Q: What does RPBE at r2SCAN's lattice give for the H-N pair (Hᵢ–Nᵢ) in 2H-aluminum nitride (charge +1, C1 symmetry, local vibrational mode: the 3rd highest of 4, mainly a stretch of N-N)?
A: The harmonic wavenumber is 1240 cm-1.

Task: estimate the DFT (PBEsol) result for the band of the antisymmetric Hf-O stretch of O bonded to three Hf (mixed with the skeletal bend at Hf bonded to two Cl and four O; Hf-O stretch of O bonded to two Hf; one mode per cell) at the reacting site after the step O-H* + O-HfCl3* → (O)2HfCl2* + HCl (earlier: HfCl4 binds at O-H and loses Cl as HCl) on amorphous HfO₂ surface model (OH coverage = 6.7 nm⁻²) (cell area 1.2 nm²) (remark: such values missed their lab check in r2SCAN+rVV10; one small patch, and a learned potential made the glass; the product may have lower forms).
Answer: harmonic wavenumber 721 cm-1

Task: estimate the rev-vdW-DF2 result for the band of the Si-O stretch of OH bonded to Si and Zn (one mode per cell) at the reacting site before the step Zn-O-H* + HfCl4 → Zn-O-HfCl3* + HCl (earlier: ZnMe2 binds at O-H and loses Me as CH4, then H2O replaces the grafted group's Me with OH, releasing CH4) on OH-terminated α-cristobalite SiO₂(101) with 4.9 single Si-OH groups per nm² (cell area 1.6 nm²) (remark: such values missed their lab check in r2SCAN+rVV10).
Answer: harmonic wavenumber 833 cm-1

Q: What does r2SCAN meta-GGA give for the Al-vacancy pair (Al_La–v_O) in hexagonal lanthanum oxide (charge +1, at a 6-fold site of O, C1 but nearly Cs symmetry, local vibrational mode: the 4th highest of 4, mainly a stretch of O-Al) (remark: its lab check passed, but had no case like this)?
A: The harmonic wavenumber is 608 cm-1.

Task: estimate the r2SCAN+rVV10 result for the band of the rock of BH2 bonded to Ge (mixed with the bend of SiH bonded to Ge and two Si; one mode per cell) at the reacting site after the step BH3(g) → BH2* + H* (at two bonded surface atoms (bare Ge and bare Ge)) on Si(110) surface with all other sites capped by H (cell area 1.3 nm²) (remark: the product may have lower forms).
Answer: harmonic wavenumber 635 cm-1 and harmonic wavenumber with D in place of H 490 cm-1

Task: estimate the rev-vdW-DF2 result for the band of the symmetric N-H stretch of weakly hydrogen-bonded NH2 bonded to Si (one mode per cell) at the reacting site after the step N-H* + RuCp2 → N-Ru(C5H5)* + CpH on β-phase Si₃N₄ (0001) surface with areal densities of 6.0 NH₂/nm² and 6.0 NH/nm² (cell area 1.5 nm²) (remark: such values missed their lab check in r2SCAN+rVV10; the product may have lower forms).
Answer: harmonic wavenumber 3337 cm-1

Q: What does r2SCAN+rVV10 give for the band of the C-H stretch of CH2 bonded to two Mo and N (the lower in wavenumber of 2 such; one mode per cell) at the reacting site after the step NMe2* → MeN=CH2* + H* (earlier: NMe2 is adsorbed alone) on bare Mo(110) (1.1 nm² cell) (remark: such values missed their lab check in r2SCAN+rVV10; the product may have lower forms)?
A: The harmonic wavenumber is 2384 cm-1, the anharmonic wavenumber (Morse estimate) is 2247 cm-1 and the harmonic wavenumber with D in place of H is 1742 cm-1.

Task: estimate the DFT (PBEsol) result for the band of the antisymmetric Mo-O stretch of O bonded to Mo (one mode per cell) at the reacting site after the step N-H* + MoO2Cl2 → N-MoO2Cl* + HCl on NH-terminated TiN(111), with NH occupying all the next-layer N sites (cell area 0.9 nm²) (remark: such values missed their lab check in r2SCAN+rVV10; an idealized termination; the product may have lower forms).
Answer: harmonic wavenumber 918 cm-1

Q: What does HSE06 at r2SCAN's lattice give for Si on Ga's site next to a vacancy of Ga in wurtzite GaN in P63mc (charge 0, C1 symmetry, local vibrational mode: the 3rd highest of 7, mainly a stretch of N-Si) (remark: the ground state's spin is unsure; may lie within the host's longitudinal optical band)?
A: The harmonic wavenumber is 774 cm-1.

Q: What does PBEsol at r2SCAN's lattice give for the Be-Sc pair (Be_Si–Sc_Si) in 4H-silicon carbide in P6₃mc, #186 (4H polytype, charge -1, C1 symmetry, local vibrational mode: the only one, mostly of atoms other than the defect's Be, in a phonon gap) (remark: its lab check passed, but had no case like this; the structure may be metastable in r2SCAN; the structure changed as it relaxed)?
A: The harmonic wavenumber (96-site cell, one k-point) is 686 cm-1.

Q: What does RPBE at r2SCAN's lattice give for the C-Si pair (C_O–Si_Zr) in m-zirconia (charge -2, at a 4-fold site of O, C1 symmetry, local vibrational mode: the 2nd highest of 2) (remark: its lab check passed, but had no case like this; the structure may be metastable in r2SCAN; may lie within the host's longitudinal optical band)?
A: The harmonic wavenumber is 830 cm-1.

Task: estimate the r2SCAN+rVV10 result for the band of the skeletal bend at CH bonded to two C and Ru (mixed with the Ru-C stretch of CH bonded to two C and Ru; the lower in wavenumber of 2 such; one mode per cell) at the reacting site after the step C5H5* → C5H4* + H* (earlier: Cp is adsorbed alone) on Ru(0001) with no preadsorbed species (cell area 1.0 nm²) (remark: such values missed their lab check in r2SCAN+rVV10; the product may have lower forms).
Answer: harmonic wavenumber 621 cm-1 and harmonic wavenumber with D in place of H 568 cm-1

Task: estimate the HSE06 at r2SCAN's lattice result for the Ga-N pair (Ga_Hf–N_O) in HfZrO₄ (HZO) in Pc, #7 (polar orthorhombic phase, Hf and Zr in alternate (001) planes, charge +3, at a 3-fold site of O, C1 symmetry, local vibrational mode: the highest of 2 found about its light atoms) (remark: its lab check passed, but had no case like this; further local modes may be missing).
Answer: harmonic wavenumber 1323 cm-1

Task: estimate the r2SCAN meta-GGA result for the B-P pair (B_Ge–P_Ge) in zinc-blende SiGe (an ordered alloy, charge 0, Cs symmetry, local vibrational mode: the 8th highest of 10, in a phonon gap) (remark: its lab check passed, but had no case like this).
Answer: harmonic wavenumber 290 cm-1 and harmonic wavenumber (¹⁰B in place of ¹¹B at the defect's B) 291 cm-1

Task: estimate the r2SCAN+rVV10 result for the band of the symmetric Hf-N stretch of N bonded to two C and Hf (mixed with the rock of CH3 bonded to N; symmetric N-C stretch of CH3 bonded to N; one mode per cell) at the reacting site after the step Ge-H* + Hf(NMe2)4 → Ge-Hf(NMe2)3* + HNMe2 on H-passivated Ge(100)-2×1 surface made up of H–Ge–Ge–H dimers (cell area 1.3 nm²) (remark: the product may have lower forms).
Answer: harmonic wavenumber 541 cm-1 and harmonic wavenumber with D in place of H 480 cm-1

Task: estimate the RPBE at r2SCAN's lattice result for the As-P pair (As_Te–P_Te) in zinc-blende cadmium telluride (charge +1, Cs symmetry, local vibrational mode: the highest of 4, mainly a stretch of As-P).
Answer: harmonic wavenumber (64-site cell, one k-point) 352 cm-1

Q: What does r2SCAN meta-GGA give for the Mo-P pair (Mo_W–P_Se) in 2H-tungsten diselenide (2H polytype, at the measured lattice, charge -1, Cs symmetry, local vibrational mode: the 4th highest of 4, mostly of atoms other than the defect's P) (remark: may lie within the host's longitudinal optical band)?
A: The harmonic wavenumber is 319 cm-1.

Task: estimate the rev-vdW-DF2 result for the band of the skeletal bend at N bonded to two C and two Ir (mixed with the skeletal bend at Ir bonded to 9 Ir and N; the 3rd highest in wavenumber of 3 such; one mode per cell) at the reacting site before the step NMe2* + H* → HNMe2 (earlier: HNMe2 dissociates at a bond to H) on Ir(111) with no preadsorbed species (cell area 1.0 nm²) (remark: such values missed their lab check in r2SCAN+rVV10).
Answer: harmonic wavenumber 326 cm-1

Task: estimate the rev-vdW-DF2 result for the band of the bend of OH bonded to Ga and In (the 2nd highest in wavenumber of 3 such; one mode per cell) at the reacting site before the step O-H* + O-SiH2(NEt2)* → (O)2SiH2* + HNEt2 (earlier: SiH2(NEt2)2 binds at O-H and loses NEt2 as HNEt2) on amorphous InGaZnO4 with 6.9 OH per nm² (1.2 nm² cell) (remark: such values missed their lab check in r2SCAN+rVV10; one small patch, and a learned potential made the glass).
Answer: harmonic wavenumber 1026 cm-1

Q: What does HSE06 at r2SCAN's lattice give for the Ga-N pair (Ga_Al–N_O) in sapphire (alumina) (charge -1, C1 symmetry, local vibrational mode: the only one) (remark: its lab check passed, but had no case like this)?
A: The harmonic wavenumber is 946 cm-1.